First-principles data

Task: estimate the r²SCAN result for PrCuO2 (R-3m).
Answer: electron effective mass in the ab plane 0.61 m₀ and electron effective mass along the c axis 0.71 m₀

Q: What does r²SCAN+rVV10 give for C14H13NO4S (P21)?
A: The electron effective mass along the b axis is 1.4 m₀ and the electron m* (∥ a) is 5.2 m₀.

Q: What does r²SCAN+rVV10 give for Al(SH)Se (Cm, #8)?
A: The electron effective mass along the b axis is 0.18 m₀, the electron m* at 7° relative to the a axis is 1.0 m₀ and the m_e* (7° from c*) is 2.6 m₀.

Task: estimate the r²SCAN result for Cd2GeO4 (cadmium orthogermanate) (Fddd, #70).
Answer: electron effective mass along the c axis 0.23 m₀, electron effective mass along the b axis 0.26 m₀ and electron m* (∥ a) 0.26 m₀
In the lab, Cd2GeO4 (amorphous) shows an electron mass of 0.33 m_e.

Task: estimate the r²SCAN+rVV10 result for La2TeS2 (Immm, #71).
Answer: electron m* (∥ a) 0.40 m₀, electron effective mass along the c axis 1.1 m₀ and electron effective mass along the b axis 2.2 m₀

Q: What does r²SCAN give for Li2CaTa2O7 (Cmcm, #63)?
A: The electron effective mass along the c axis is 0.34 m₀ and the electron effective mass along the b axis is 0.41 m₀.

Task: estimate the r²SCAN+rVV10 result for MgMoTeO6 (magnesium telluromolybdate) (P21212, #18).
Answer: electron m* (∥ a) 0.98 m₀, electron effective mass along the b axis 1.5 m₀ and electron effective mass along the c axis 25 m₀

Q: What does r²SCAN give for YCrS3 (Pnma)?
A: The electron effective mass along the b axis is 0.36 m₀, the electron m* (∥ a) is 0.63 m₀ and the electron effective mass along the c axis is 0.87 m₀.

Q: What does r²SCAN+rVV10 give for C2H6OS (P21/c, #14)?
A: The electron effective mass m_e* at 2° to [101] is 1.1 m₀ and the electron effective mass perpendicular to that direction is 0.89 m₀.

Q: What does r²SCAN+rVV10 give for MgHgSe2 (P1)?
A: The electron effective mass m_e* at 11° to [01−1] is 0.15 m₀, the electron effective mass m_e* at 20° to [1−1−1] is 0.18 m₀ and the electron m* at 29° relative to the a axis is 0.27 m₀.

Q: What does r²SCAN give for KTlTiO3 (C2/c)?
A: The electron effective mass along the b axis is 0.54 m₀, the electron effective mass m_e* at 9° to [101] is 0.75 m₀ and the effective electron mass m*_e (∥ [10−1]) is 4.2 m₀.

Q: What does r²SCAN give for Eu2B5O9Cl (Pnn2)?
A: The electron effective mass along the b axis is 0.60 m₀, the electron m* (∥ a) is 0.60 m₀ and the electron effective mass along the c axis is 0.70 m₀.

Q: What does r²SCAN give for LiMoO2(AsO4) (Pna21, #33)?
A: The electron effective mass along the c axis is 4.5 m₀, the electron effective mass along the b axis is 6.0 m₀ and the electron m* (∥ a) is 13 m₀.

Task: estimate the r²SCAN+rVV10 result for C7H6K3N3O4PbS3 (P21/m, #11).
Answer: electron m* at 2° relative to the a axis 0.57 m₀, m_e* (2° from c*) 5.6 m₀ and electron effective mass along the b axis 42 m₀

Task: estimate the r²SCAN+U result for Sr6Co5O15 (C2, #5).
Answer: electron m* at 2° relative to the a axis 16 m₀

Task: estimate the r²SCAN+U result for Ba2Tb2Mn4O11 (Ibam, #72).
Answer: electron effective mass along the c axis 0.59 m₀, electron effective mass along the b axis 4.4 m₀ and electron m* (∥ a) 16 m₀